First-principles data

formula, space group, system, method, remark, vacancy trapping energy of interstitial fluorine neglecting zero-point energy (positive when trapping is favorable) [eV], "trapping energy of interstitial fluorine at the vacancy (positive if trapping is favourable, including r2SCAN zero-point energy) [eV]"
V, Im-3m, "bound vacancy–fluorine pair, F next to 5 V", RPBE on rescaled r²SCAN geometries, "not checked against measurements; run without spin, though r2SCAN would give the crystal moments", 1.40, 1.41